Calculated properties

| formula | space group | case | theory | remark | result |
|---|---|---|---|---|---|
| reaction Hf(N(CH3)2)(NH3)(Cp)* → Hf(N(CH3)2)(Cp)* + NH3* on Hf/N-terminated HfN(100) | - | - | harmonic transition-state theory on rev-vdW-DF2 | this method missed its lab check on barriers | log10(kf/s⁻¹) at 200 °C 11.0; log10(kf/s⁻¹) at 300 °C 11.5; log10(kf/s⁻¹) at 400 °C 11.7; common logarithm of the rate constant of the back reaction in s⁻¹ per site, at 300 °C and unit coverages 2.6 |
| oxygen vacancy with 2 incorporated fluorine atoms near the interface of amorphous HfO2 on amorphous InGaZnO4 | - | at a depth of 2.0 Å in amorphous InGaZnO4 from interface 2 | TASK | one site in one model; a metastable level in HSE06; the glass itself may hold the carrier; the same calculation in HSE06 missed its lab check | Et − Ev (+1/0), a-InGaZnO4 0.88 eV |
| gaseous BCl(OtBu) | - | name: (tert-butoxo)chloroboron | binary-encounter-Bethe (BEB) theory on G0W0 levels//ωB97X-D3(BJ) | not checked against measurements | incident electron energy at maximum ionization cross section 75 eV |
| amorphous mixed oxide of indium, gallium and zinc in the atomic proportions 1:2:1 | - | In atom (bonded to 6 O at 2.08 to 2.37 Å), defect-free, melt-quenched sample 8 | r²SCAN | such values missed their lab check, which had only other elements; a learned potential made the glass | nuclear quadrupole interaction constant C_Q(¹¹⁵In) 202 MHz; EFG tensor asymmetry 0.84 |
| dissociation of [Pb(HSO4)(H2O)5]⁺ into [Pb(SO4)(H2O)3], 2 H2O and H⁺ in aqueous solution | - | ligand, in any protonation state: sulfate | ωB97M-V/C-PCM//B3LYP-D4 with no outer waters and a literature proton hydration energy | the same calculation in ωB97M-V/SMD missed its lab check | dissociation constant (pKa, 25 °C) -3.2 |
| Ga-Zn-O in the amorphous phase (Ga:Zn at. ratio 5:1) | - | O atom (bonded to 3 Ga and 1 Zn; 2.95 Å from the defect) at an O vacancy holding one H (charge -1; as H on metal; the missing O was bonded to 3 Ga; nearest metals Ga at 1.9 Å, Ga at 2.0 Å, Ga at 2.5 Å, Ga at 2.9 Å and Zn at 3.0 Å) | r²SCAN | such values missed their lab check; a learned potential made the glass; metals trap two of the electrons; includes a lasting rearrangement of the glass | ¹⁷O quadrupolar coupling constant C_Q 3.42 MHz; EFG tensor asymmetry 0.70 |
| V_Ga near the interface of pseudomorphic Al0.25Ga0.75N on GaN(0001) | - | in Al0.25Ga0.75N, 1.0 Å from interface 2 (GaN (000-1), N face, against Al0.25Ga0.75N), 4 N neighbours | HSE | one site in one model; this method missed its lab check | vertical CTL from q = 0 to q = -1 with respect to the GaN VBM 1.95 eV; E_rel (q: 0 → -1, after the vertical transition) 0.60 eV; vertical CTL from q = -1 to q = 0 with respect to the GaN VBM 0.87 eV; E_rel (q: -1 → 0, after the vertical transition) 0.49 eV; mass-weighted structural difference between the equilibrium geometries in charge states 0 and -1 1.7 amu^½ Å |
| In-Ga-O in the amorphous phase (In:Ga at. ratio 2:1) | - | Ga atom (with a share of the trapped electrons; neighbours O at 1.93, 1.93, 2.01 and 2.05 Å; nearest metal In at 2.86 Å; 1.86 Å from the defect) at an O vacancy (charge 0; the missing O was bonded to 1 In and 2 Ga; nearest metals In at 1.5 Å, Ga at 1.9 Å, In at 3.2 Å, Ga at 3.2 Å and Ga at 3.4 Å) | LAK ΔSCF on r²SCAN geometries | not checked against measurements; a learned potential made the glass; includes a lasting rearrangement of the glass | Ga 2p core-level binding energy shift relative to the Ga average in the defect-free film -0.46 eV |
| lattice diffusion of Se in Rh | - | - | RPBE | the same calculation in r2SCAN missed its lab check | total activation energy for diffusion 2.49 eV |
| HfO2 | Pca21 | polar orthorhombic cell, lattice parameters b < c < a, shear along [010] on (001), other stresses fully relaxed | r²SCAN | - | relative volume change at 1.4% shear strain 0.0 %; relative volume change at 3.5% shear strain 0.0 %; relative volume change at 7% shear strain 0.1 %; relative volume change at 8.8% shear strain 0.3 %; relative volume change at 10.5% shear strain 0.4 %; relative volume change at 10.9% shear strain 0.5 % |
| Ir(111) with one fcc-bound O atom per four top-layer Ir atoms (2×2 periodicity) | - | Cl atom (bonded to Ge; 2.1 Å above the adsorbate-free surface's top heavy atom; one of 2 alike) of intact adsorbed GeCl4, adsorbate coverage of 0.98 per nm² | r²SCAN ΔSCF on r²SCAN+rVV10 geometries | not checked against measurements; at best metastable, as a reacted form is lower | Cl 2p3/2 BE shift (after adding the work function of the surface without adsorbates, reference: Cl attached to Ge in GeCl4 vapor) -2.54 eV; Cl 2p3/2 BE shift, initial-state part (adsorbate-free surface WF added, reference: Cl bonded to Ge in gas-phase GeCl4) -0.31 eV; electronic relaxation part of the work-function-corrected chlorine 2p3/2 XPS shift vs. Cl attached to Ge in GeCl4 vapour (Φ of the adsorbate-free surface added) -2.23 eV |
| the gas-phase dissociative ionization e⁻ + ScCp2H → ScCp2⁺ + H + 2 e⁻ | - | - | B2GP-PLYP-D3(BJ)//ωB97X-D3(BJ) | not checked against measurements | thermodynamic threshold energy at 0 K 7.96 eV |
| hydroxylated α-cristobalite SiO2(101) (single silanols, 4.9 OH/nm²) | - | O atom (in C2H5Cl2HfO2; bonded to C and Hf; accepting an H bond from O) of the adsorbed product of the step O-HfCl3* + glycol → O-HfCl2(OCH2CH2OH)* + HCl (earlier: HfCl4 binds at O-H and loses Cl as HCl), adsorbate coverage of 0.61 per nm² | HSE06 ΔSCF on r²SCAN+rVV10 geometries | not checked against measurements; the product may have lower forms | core-level O 1s binding-energy shift (relative to O bonded to H and C in gaseous glycol, a mean over 2 such atoms) -1.45 eV |
| HfZrO4 | P-1 | Be on Zr's site, an ordered alloy | HSE | the host's gap may be too narrow | (2+/+) defect level above the top of the valence band 0.95 eV; (2+/+) defect level below the bottom of the conduction band 4.50 eV |
| perovskite-type CaTiO3 in which bismuth replaces 4 of the calcium atoms and scandium replaces 4 of the titanium atoms in 8 formula units | - | SQS (one configuration), zero-stress relaxation, space group Cc | r²SCAN+rVV10 | not checked against measurements | O weight at the valence band maximum (VBM) 0.72; Bi weight at the valence band maximum (VBM) 0.26; fraction of Ti character at the bottom of the conduction band 0.86; fraction of O character at the bottom of the conduction band 0.09 |
| amorphous Si3N4 with 4.3 NH2 and 4.3 NH per nm² | - | band of the Si-N stretch of NH2 bonded to Si (the lower in wavenumber of 2 such; 2 modes per cell) at the reacting site after the step N-H* + SiMe3(NMe2) → N-SiMe3* + HNMe2, 1.2 nm² cell | rev-vdW-DF2 | one small patch, and a learned potential made the glass; the product may have lower forms | average interatomic distance in the bonds that stretch 1.752 angstrom |
| SiO2/GaN stack with interfaces on the polar GaN faces | - | Ga dangling bond (backed by three N) with added F (charge 0; at the interface at the Ga face (0001) of GaN; nearest its centre are F at 0.9 Å, Ga at 0.9 Å and N at 2.2 Å) in a stack | PBEsol on HSE06 geometries | atoms' shifts narrowly missed their lab check; one small model of the interface | initial-state Si 2p BE with the defect minus that without it, for one atom 3.7 Å from the defect center -0.11 eV; initial-state Ga 2p BE with the defect minus that without it, for one atom 3.7 Å from the defect center -0.01 eV; change in Ga 2p binding energy on introducing the defect (initial-state model, 2-atom average at 3.9 Å from the defect centre) 0.11 eV; initial-state N 1s BE with the defect minus that without it, for one atom 4.0 Å from the defect center 0.08 eV |
| hydroxylated α-Al2O3(0001), with 15.3 bridging OH per nm² | - | Cl atom (in ClZr; bonded to Zr) of the adsorbed product of the step O-H* + (O)2ZrCl2* → (O)3ZrCl* + HCl (earlier: ZrCl4 binds at O-H and loses Cl as HCl, then the grafted group loses Cl as HCl to another O-H), coverage 0.73 per nm² | r²SCAN on r²SCAN+rVV10 geometries | the product may have lower forms | atoms-in-molecules (AIM) charge on Cl in the ground state -0.73 e; Q_Bader of Cl (final state, incl. core-hole charge) 0.07 e; increase in the adsorbate's Bader electron population with the core hole (an overestimate of the charge transfer) 0.27 |
| the transition state of the gas-phase protolysis Nb(OH)3Cl2 + H2O → Nb(OH)4Cl + HCl | - | singlet path, step 1 of 2 | ωB97X-D3(BJ) | - | Nb–Cl separation for the bond that undergoes scission in the reaction 3.28 angstrom; Mayer bond order of the reaction's scissile Nb–Cl bond 0.30; H–O separation for the bond that undergoes scission in the reaction 1.01 angstrom; Mayer bond order of the reaction's scissile H–O bond 0.81; r(Nb–O) for the bond made in the reaction 2.23 angstrom; bond order (Mayer) of the Nb–O bond formed on going from reactants to products 0.44 |
| Cl/Ta(110) with 19.6 Cl atoms nm⁻² adsorbed on the originally clean surface | - | 0.92 nm² surface cell | r²SCAN+rVV10 | a rebuilt layer, which a real surface needn't reach | avg. Bader partial charge prior to modification, surface Ta binding 1 added Cl 0.05 e; mean net atomic charge (Bader) after modification, surface Ta with 1 added Cl neighbors 0.17 e; ⟨d(Ta–Ta)⟩ of the intact back bonds before modification for surface Ta bonded to 1 of the added Cl atoms 2.835 angstrom; mean bond distance from surface Ta carrying 1 added Cl to its back-bonded Ta neighbours, intact bonds, after modification 2.850 angstrom |
| amorphous form of In2O3 | - | O atom (bonded to 3 In; 2.90 Å from the defect) at interstitial H (charge -1; as H on metal; nearest metals In at 1.9 Å, In at 2.0 Å, In at 2.8 Å, In at 3.0 Å and In at 3.3 Å) | LAK on r²SCAN geometries | such values missed their lab check; a learned potential made the glass; usually not the lowest form at this charge | ¹⁷O quadrupolar coupling constant C_Q 4.94 MHz |
| the aqueous cleavage of the Si-N bond of Si(NH2)3-NH2 (a cluster model of silicon nitride) by acid hydrolysis with H3O⁺ | - | 6 further explicit waters, etchant at 1 mol/L, associative path | PBE0-D3(BJ)/SMD//B3LYP-D4 | this method missed its lab check | ΔGPC relative to isolated reactants (T = 25 °C) -145.4 kJ/mol |
| zb-AlN:In,Y with In on 8.33% and Y on 8.33% of cation sites | - | cell and ions relaxed to zero stress, single Al40In4Y4N48 SQS cell | GGA-PBEsol | not checked against measurements | energy relative to the wurtzite-type (B4) structure 48.2 meV per formula unit |
| CH3CH(CH3)NC(CH3)N* → CH3CH(CH3)NCCH3* + N* on Al/Cu-terminated θ-CuAl2(101) | - | - | r²SCAN+rVV10//rev-vdW-DF2 | the same calculation in rev-vdW-DF2 missed its lab check; the surface itself rearranges | forward barrier Ea,fwd, referenced to the adsorbed reactant 1.23 eV |